Calculated properties

Compound; Case; Theory; Remark; Result
fluorinated m-HfO2(-111) at a coverage of 18.3 F atoms nm⁻²; "C atom (bonded to H, 2 C and Hf; one of 5 alike) of intact adsorbed HfCp(NMe2)3, coverage = 0.76/nm2"; HSE06 ΔSCF on r2SCAN+rVV10 geometries; "not checked against measurements; the surface is metastable, as it has a lower form; a bond of the surface opens"; C 1s core-level shift (CLS) referenced to the C atom with H, 2 C and Hf neighbors in an isolated HfCp(NMe2)3 molecule 1.35 eV
α-quartz SiO2(10-10) with 7.6 vicinal silanols per nm²; "C atom (bonded to 3 H and Ga; one of 3 alike) of intact adsorbed GaMe3, coverage 0.76 per nm²"; r2SCAN ΔSCF on r2SCAN+rVV10 geometries; not checked against measurements; "chemical shift ΔEb of the C 1s core level relative to C with 3 H and one Ga as bonded neighbours in an isolated Ga(CH3)3 molecule -0.62 eV; ΔEi of the C 1s level w.r.t. C bonded to 3 H and Ga in gaseous GaMe3 0.17 eV; relaxation part of the C 1s core-level binding-energy shift relative to C with 3 H and Ga neighbors in isolated gas-phase GaMe3 -0.79 eV"
SiO2 on the basal planes of 4H-SiC; "C atom (bonded to 4 Si at 1.79 to 1.86 Å; 2.8 Å from the defect's centre; 1.6 Å into the 4H-SiC from the interface at the Si face (0001) of 4H-SiC) at interstitial H (charge 0; spin moment 1 μB; 1.2 Å into the amorphous SiO2 from the interface at the Si face (0001) of 4H-SiC) in a stack"; HSE06 ΔSCF; "atoms' shifts narrowly missed their lab check; one small model of the interface; the mean of any spin-split line"; C 1s binding energy shift with respect to the same atom without the defect 0.63 eV